Computed values

At the RPBE level, a W self-adatom on W(110) with 25 at.% Bi in the outermost layer (remark: not checked against measurements; the adatom is metastable, as it's lower once it enters or rearranges the surface; it may sink or react before it hops; the added element's arrangement is assumed) shows an exchange-mechanism migration barrier of the adatom at the surface of 0.684 eV. At the r2SCAN+rVV10 level, HfO₂ (polar orthorhombic Pca2₁) doped with Sr on 3.12% of the cation sublattice and charge-balanced by vacancies on 1.56% of O sites (film orientation (001), -2% biaxial strain, Hf₃₁SrO₆₃ simulation cell, one quasi-random structure) shows a crystal density of 10.596 g cm⁻³ and an effective infrared-active mode frequency of 324 cm⁻¹. At the r²SCAN level, an oxygen divacancy (VO–VO) in cubic Y₂O₃ (minimum-energy configuration at every charge state) (remark: not checked against measurements) shows a relaxation volume for q = +1, EF at the VBM of 1.8 Å3 and a relaxation volume for q = +1, EF at the CBM of 6.1 Å3. According to PBE0-D3(BJ)//ωB97X-D3(BJ), gas-phase dissociative ionisation to a cation made up of loosely bound fragments (SnH₂(NH₂) + e⁻ → SnH₂⁺ + NH₂ + 2e⁻) (remark: not checked against measurements) has a thermodynamic threshold energy at 0 K of 9.86 eV. According to GGA-PBEsol, wurtzite AlN alloyed with Mg and Zr at 4.17% and 4.17% of the cation sites, respectively (no applied stress, one quasirandom Al₄₄Mg₂Zr₂N₄₈ supercell, single-domain homogeneous reversal by way of the h-BN-type structure) (remark: the same calculation in r2SCAN+rVV10 missed its lab check; real films switch at far lower fields) has an intrinsic Ec from the steepest slope of the path (forward) of 22.7 MV/cm and an ideal coercive field from the steepest point of the switching energy profile, backward of 22.6 MV/cm. At the PBEsol (partly with r2SCAN force constants) + T-matrix and Boltzmann transport level, a niobium dopant on a carbon site (NbC) in 4H-SiC (4H phase, Nb displaced from the quasi-cubic C site on relaxation, +1 charge state, without phonon-electron scattering, isotropic average) (remark: the same calculation in r2SCAN missed its lab check on dopants that give free carriers; the defect's scattering is probably a little low; rough, as it's largely extrapolated to long waves; from a small supercell, whose images affect the defect strongly) shows a κph (T = 300 K, n_def = 1 × 10²¹ cm⁻³) of 45.6 W/(m K). At the transition-state theory on ωB97M-V//r2SCAN+rVV10 level, the reaction O-H* + Ru(EtCp)2 → O-Ru(EtCp)* + EtCpH (Ru(EtCp)2 = bis(ethylcyclopentadienyl)ruthenium) at a full inhibitor layer of ethanol (bound by EtOH + OH* → C2H5O* + H2O; 5.4 per nm²), less one molecule per cell, on a-Al₂O₃ (7.2 OH/nm²) (A = 1.11 nm², P = 10 Pa) (remark: not checked against measurements; no saddle was found; one patch of a glass that a learned potential made; the products lie above the transition state; the slab has a lower form; with estimated vibrations) shows a log₁₀ of the net reaction rate per surface site (s⁻¹) at 150 °C, side reactions ignored of -22.6, a log₁₀ of the net reaction rate per surface site (s⁻¹) at 250 °C, side reactions ignored of -18.7 and a log₁₀ of the net reaction rate per surface site (s⁻¹) at 350 °C, side reactions ignored of -16.1. According to r2SCAN on r2SCAN+rVV10 geometries, an N atom (bonded to 2 C and Si) of intact adsorbed SiH3(NiPr2) on clean NiAl(110) (coverage 1.08 × 10¹⁴ cm⁻²) (remark: partly dissociated, with a bond stretched by over 18%) has a net Bader charge of the nitrogen atom in the ground state of -1.51 e, a net Bader charge of the core-ionized nitrogen atom, core-hole charge included of -1.32 e and a core-hole-induced increase in the adsorbate's Bader electron count (overestimates CT) of 0.59. According to CCSD(T)//ωB97X-D3(BJ), the gas-phase dissociative ionization e⁻ + InMe(PH3) → In(PH3) + CH3⁺ + 2 e⁻ (remark: not checked against measurements) has a thermodynamic threshold energy at 0 K of 12.10 eV. At the r2SCAN+rVV10 level, a substrate-free ZrO₂ film 3 cation layers thick, cut parallel to the (011) plane of the monoclinic P21/c crystal (pristine surface) (remark: not checked against measurements) shows an average bond length d_avg of O coordinated to 2 metal atoms at the surface with higher E_vac of 1.99 angstrom, a mean Bader charge qB of oxygen with 2 cation neighbours at the face where the vacuum level is higher of -1.24 e, an average bond length d_avg of O coordinated to 3 metal atoms at the surface with higher E_vac of 2.13 angstrom and a mean Bader charge qB of oxygen with 3 cation neighbours at the face where the vacuum level is higher of -1.33 e. At the rev-vdW-DF2 level, GaMe3 adsorbed on Ru(0001), with a full layer of H in fcc hollows (coverage 0.99 per nm², intact) (remark: not checked against measurements) shows an adsorption energy E_ads (negative = exothermic) of -0.48 eV. At the LC-ωPBE-D3(BJ)/SMD//B3LYP-D4 level, Si–N bond cleavage in the silicon nitride cluster model Si(NH₂)₃-NH₂ by HF with acetic acid in aqueous solution (1 M pre-complexed etchant, +3 explicit H2O, associative route) (remark: this method missed its lab check; in ωB97M-V/SMD it lies below a neighboring minimum, so is no barrier from that side) shows a G_rel of the 2nd TS (H transfer, 25 °C, reference: reactants at infinite separation) of -59.3 kJ/mol, a TS3 free energy referenced to the free reactants (Si-O bond making, 25 °C) of -44.7 kJ/mol and a ΔG‡ of TS4 (H transfer) measured from the separated reactants at 25 °C of -58.2 kJ/mol.